First-principles data

an O vacancy holding one H in amorphous In-Ga-Zn oxide (In:Ga:Zn = 2:3:1), mean over sites; HISS (remark: a learned potential made the glass; not checked against measurements; in r2SCAN it would probably ionise first at some sites); lowest single-hop barrier from metal-bound H to hydroxyl, charge state +1 1.52 eV; minimum single-hop migration barrier of H among metal sites, q = +1 1.33 eV
4H-carborundum (space group P63mc), substitutional Cl on the C site next to a missing Si atom, 4H polytype, charge +2, spin 3/2, on the hexagonal site of Si and the quasi-cubic site of C, about Cs symmetry, nucleus: Si with 4 C at 1.84 to 1.89 Å, 1.84 Å from the atom with the most spin, mean of 4 alike; DD-PBE0 on HSE06 geometries (remark: a state with opposed spins is lower; the ground state is unsure); ∫(ρ↑ − ρ↓) dV over the atom's Voronoi cell 0.011 electrons